Simulation summary

compound; symmetry; functional; result
strontium metavanadate (SrV2O6); Pnma; r2SCAN meta-GGA; "ρ 4.22 g cm⁻³; energy relative to competing phases -5 meV per atom; E_coh 5.95 eV/atom"
tetragonal SnTiO3; -; r²SCAN+U+rVV10; "ρ 5.51 g cm⁻³; energy relative to competing phases 98 meV per atom"